Calculated properties

crystal & system & theory & remark & result \\
\hline
amorphous-phase LaAlO₃ & reaction Al-O + HF → Al-F + H-O of one molecule with one Al-O bond, one site chosen for a low-lying TS, bond length 1.78 Å, attacked Al neighbors: 4 O, leaving O neighbors: 3 Al + 1 La, angles to the bond: 91°, 92°, 175° & r²SCAN on r²SCAN+rVV10 geometries & the same calculation in r2SCAN+rVV10 missed its lab check on reaction energies; a learned potential made the glass; other bonds change too; the search is unsure in glasses with a metal; the molecule falls apart with no barrier; the attacked bond doesn't fully break & overall reaction energy from the free gas molecule and guest-free glass to the product (negative if downhill) -1.49 eV \\
reaction Ni(CO)* → Ni* + CO* on Ni-terminated δ-Ni2Si(100) (axes b < a < c) precovered with 15.3 Si per nm² & 1.05 nm² surface supercell & r²SCAN+rVV10//rev-vdW-DF2 & this method puts whole depositions too far uphill; the surface itself rearranges & energy of reaction with all species adsorbed separately 0.76 eV \\
the reaction CH3CCHCCH2* → CH3CCHCCH* + H* on Al-terminated NiAl(100) & - & RPBE//rev-vdW-DF2 & not checked against measurements & energy of reaction with all species adsorbed separately 0.08 eV \\
Si₂H₆* → SiH₃SiH₂* + H* on Ru(10-15) already carrying 8.9 × 10¹⁴ O adatoms/cm² & 1.35 nm² surface supercell & rev-vdW-DF2 & not checked against measurements; it may split as it lands; the layer rearranges into a higher form than its reference, and a lower one may exist; an adsorbate has partly split; an adsorbed state may be short-lived; the search may have missed a lower arrangement of the layer & energy of reaction with all species adsorbed separately -1.23 eV \\
CHC(O)CHCO* + O* -> CC(O)CHCO* + OH* on Rh (100) & - & RPBE//rev-vdW-DF2 & not checked against measurements & energy of reaction with all species adsorbed separately -0.29 eV \\
the reaction SiHCl3* → SiHCl2* + Cl* on Si-terminated tetragonal WSi2(112) precovered with 6.4 Br per nm² & 1.24 nm² cell & rev-vdW-DF2 & not checked against measurements; the surface itself rearranges; the layer rearranges into a higher form than its reference, and a lower one may exist; the layer has a lower arrangement that the search missed & energy of reaction with all species adsorbed separately 0.35 eV \\
the reaction Hf(NH2)F2* → HfF2* + NH2* on Hf/N-terminated HfN(100) & - & optB88-vdW//rev-vdW-DF2 & this method puts whole depositions too far uphill & energy of reaction with all species adsorbed separately 0.54 eV \\
hydroxylated monoclinic HfO₂(001), with 7.6 bridging OH per nm² & reaction O-H* + O-Ta(NMe2)4* → (O)2Ta(NMe2)3* + HNMe2 (later ligand exchange; following O-H* + Ta(NMe2)5 → O-Ta(NMe2)4* + HNMe2; the grafted Ta is bonded to two O and one OH of the surface), 1.06 nm² surface cell & r²SCAN+rVV10 & not checked against measurements & reaction energy to the infinitely separated products, at the most favorable site found -0.59 eV; reaction energy with the products still adsorbed -0.94 eV \\
amorphous TeO2 & reaction Te-O + HF → Te-F + H-O of one molecule with one Te-O bond, at one 2.13 Å bond picked as typical, with the attacked Te bonded to 4 O, and the leaving O to 2 Te at an angle of 132° to the bond & r²SCAN on r²SCAN+rVV10 geometries & the same calculation in r2SCAN+rVV10 missed its lab check on reaction energies; a learned potential made the glass; other bonds change too; the molecule splits at another bond first; the attacked bond doesn't fully break & overall reaction energy from the free gas molecule and guest-free glass to the product (negative if downhill) 0.00 eV \\
CH₂C(O)CHC(CH)O* + O* -> CHC(O)CHC(CH)O* + OH* on Ir (100) & - & optB88-vdW//rev-vdW-DF2 & not checked against measurements & energy of reaction with all species adsorbed separately -0.08 eV \\
a-SiC:H with 42 at.% H (modeled as Si₄₀C₄₄H₆₀) & reaction Si-H + H2S → Si-SH + H2 of one molecule with one Si-H bond, lowest obtained in a survey of bonds of the same type & r²SCAN on r²SCAN+rVV10 geometries & the same calculation in r2SCAN+rVV10 missed its lab check on reaction energies; the glass is a bond-switching model & E(reacted glass) + E(gas-phase by-product) − E(pristine glass) − E(gas-phase reactant) -0.48 eV \\
the reaction CH3NH2* → CH3* + NH2* on Sc/Si-terminated ScSi(010) (axes c < a < b) & - & rev-vdW-DF2 & not checked against measurements & energy of reaction with all species adsorbed separately -1.12 eV \\
MoI₄* + H* → MoI₃* + HI* reaction on the tetragonal polymorph of MoSi₂, (110) surface, Mo/Si-terminated & - & RPBE//rev-vdW-DF2 & this method puts whole depositions too far uphill & energy of reaction with all species adsorbed separately 1.29 eV \\
silicon-rich hydrogenated amorphous silicon nitride (SiN:H) with 13% H (modelled as Si52N56H16) & reaction Si-Si + HCl → Si-Cl + H-Si of one molecule with one Si-Si bond, at one 2.43 Å bond picked for a low transition state, with the attacked Si bonded to 1 H, 2 N and 1 Si, and the leaving Si to 3 N and 1 Si at angles of 91°, 98° and 145° to the bond & r²SCAN+rVV10 & this method missed its lab check on reaction energies; the glass is a bond-switching model & overall reaction energy from the free gas molecule and guest-free glass to the product (negative if downhill) -0.28 eV \\
fluorinated β-phase Ga₂O₃(010) with 11.6 F per square nanometre & ligand transfer F* + AlCl(CH3)2 → Cl* + AlF(CH3)2, which hands Cl to a top Ga atom (originally bonded to 3 F and 2 O), surface unit cell of 1.37 nm² & r²SCAN+rVV10 & not checked against measurements; the ligand ends on another atom; the surface is metastable, as it has a lower form & reaction energy from the most strongly bound state found to the separated products 2.69 eV \\
Ta(CH₃)₂(NH₂)Cl₂* + CH₃* formation from Ta(CH₃)₃(NH₂)Cl₂* on the (10-11) plane of ε-TaN with a terminating N layer & - & r²SCAN+rVV10//rev-vdW-DF2 & this method puts whole depositions too far uphill; a bond is so stretched that an adsorbate may be little more than its pieces; a pose with a barely broken bond is lower & energy of reaction with all species adsorbed separately -2.30 eV \\
conversion of surface-bound MoF₆ and BH₂ into surface-bound MoF₅ and BH₂F on Mo(111) & - & r²SCAN+rVV10//rev-vdW-DF2 & this method puts whole depositions too far uphill & energy of reaction with all species adsorbed separately -1.81 eV \\
NiO (100) surface, no adsorbates & etch step *OH + *OH → *O + H2O(g) (H2O forming from OH and a neighbouring OH; once the site has reacted with 2 HF), surface unit cell of 1.38 nm² & HSE06-D3(BJ)//r²SCAN+rVV10 & not checked against measurements; no Hubbard U; other bonds change too; the initial surface may have a lower form; the reference surface relaxed to a lower form & reaction energy to separated products at the most favourable site found 0.96 eV \\
the reaction HfCp2Cl2* → HfCpCl2* + (Cp)* on Si-terminated HfSi(210) (axes b < c < a) & - & RPBE//rev-vdW-DF2 & this method puts whole depositions too far uphill & energy of reaction with all species adsorbed separately -0.76 eV \\
Ge(111) whose top-layer Ge atoms each carry one H & etch step (*Ge)SiH3 + H(g) → *Ge• + SiH4(g) (H• breaking the last Si-Ge back bond, from the Si side), surface unit cell of 1.25 nm² & HSE06-D3(BJ)//r²SCAN+rVV10 with a ωB97M-V cluster correction & not checked against measurements & ΔE (separated reactants → separated products) -1.15 eV; reaction energy before product desorption, relative to the separated reactants -1.38 eV; energy change on desorption of the gaseous product 0.23 eV \\
MgF₂(110) slab & ligand transfer F* + AlCl2(CH3) → Cl* + AlFCl(CH3), which hands Cl to a top Mg atom (originally bonded to 5 F), surface unit cell of 1.58 nm² & RPBE//r²SCAN+rVV10 & not checked against measurements; the ligand ends on another atom & ΔE (separated reactants → separated products) 0.30 eV \\
otherwise hydrogen-covered, 2×1-reconstructed (001) surface of silicon & reaction C3H7* → H* + C3H6(g) (β-hydride elimination; the group's β H atom goes to the Si atom that bore the alkyl) at the two atoms of one dimer (Si-C3H7 and Si-H), 2.36 nm² surface cell & RPBE//r²SCAN+rVV10 & not checked against measurements & reaction energy to the separated products 0.87 eV; reaction energy with the products still adsorbed 0.97 eV; energy required to desorb the gaseous product -0.10 eV \\
reaction Cu(CH3CH(CH2)CH3)* + H* → Cu* + CH3CH(CH3)CH3* on Al/Cu-terminated θ-CuAl2(101) & - & r²SCAN+rVV10//rev-vdW-DF2 & this method puts whole depositions too far uphill; a bond is so stretched that an adsorbate may be little more than its pieces & energy of reaction with all species adsorbed separately -0.19 eV \\
surface reaction SiCl₂I_ads → SiCl₂_ads + I_ads on NiSi(010) terminated by both Ni and Si atoms (axis convention b < a < c) & - & RPBE//rev-vdW-DF2 & not checked against measurements & energy of reaction with all species adsorbed separately -0.70 eV \\
the reaction C2H5* → CH3* + CH2* on Al/Ru-terminated RuAl(110) & - & RPBE//rev-vdW-DF2 & not checked against measurements & energy of reaction with all species adsorbed separately 0.18 eV \\
4H-SiC(000-1) with every top-layer C atom bearing a single F & etch step (*Si)3CF + F(g) → (*Si)2CF2 + *Si• (F• breaking the C-Si back bond, from the C side), surface unit cell of 0.98 nm² & rev-vdW-DF2//r²SCAN+rVV10 & not checked against measurements; a ligand bridges two atoms, which the equation doesn't show; on the hexagonally stacked one of this polytype's two terraces & ΔE_rxn (separated reactants → product) -0.49 eV \\
dissociation of adsorbed Cp into adsorbed cyclo[CCHCHCHCH] and an adsorbed H atom on the Si-terminated Mo₅Si₃(110) surface & - & r²SCAN+rVV10//rev-vdW-DF2 & not checked against measurements & energy of reaction with all species adsorbed separately -0.43 eV \\
otherwise clean Ge(111)-2×2 with adatoms & reaction F* + H* → HF(g) (recombinative desorption) at an adatom and the nearest rest atom (Ge-F and Sn-H), surface cell area 1.66 nm² & r²SCAN+rVV10 & not checked against measurements & reaction energy to the separated products 0.78 eV; reaction energy with products still adsorbed 0.53 eV; ΔE_des of the gaseous product 0.24 eV \\
reaction of adsorbed SiI with adsorbed H to give adsorbed HI and adsorbed Si on the (110) surface of CoSi₂ terminated by both Co and Si & - & r²SCAN+rVV10//rev-vdW-DF2 & not checked against measurements & energy of reaction with all species adsorbed separately 1.60 eV \\
NH₃* + F* → NH₂* + HF* on Ti₅Si₃(0001) (Si/Ti termination) & - & RPBE//rev-vdW-DF2 & not checked against measurements; the program warned about an electronic state & energy of reaction with all species adsorbed separately 1.73 eV \\
the reaction SiH3OCH3* → SiH2OCH3* + H* on Si-terminated ZrSi2(021) (axes c < a < b) & - & RPBE//rev-vdW-DF2 & not checked against measurements & energy of reaction with all species adsorbed separately -1.16 eV \\
amorphous Y2Si2O7 & reaction Si-O + HF → Si-F + H-O of one molecule with one Si-O bond, lowest found in a search over such bonds & r²SCAN+rVV10 & this method missed its lab check on reaction energies; a learned potential made the glass; the search is unsure in glasses with a metal & overall reaction energy from the free gas molecule and guest-free glass to the product (negative if downhill) -1.49 eV \\